Computed values

rev-vdW-DF2 predicts that solid Zr(C5H5)2(CH3Se)2 (CH3Se has SMILES C[Se-]) (molecular crystal, space group P41212, 4 formula units per primitive cell, hypothetical packing copied from the Hf analogue) has an average length of the Zr–Se bonds of 2.646 Å, an average length of the Zr–C bonds of 2.515 Å, a shortest intermolecular d(Se···H) of 2.81 Å, a shortest intermolecular d(C···H) of 2.77 Å and a smallest intermolecular C–C separation of 3.45 Å.